Formula & Symmetry & Case & Theory & Remark & ΔE (vs. P31c phase) [meV atom⁻¹] \\
\hline
willemite-II silicon nitride & - & - & DFT-r2SCAN & doubtful: it includes the strain energy of another functional's geometry & 96.31 \\
β-Ge3N4 & P63/m & started as P63 & PET-MAD-S 1.6+D3(BJ) (machine-learned potential) & - & 0.20 \\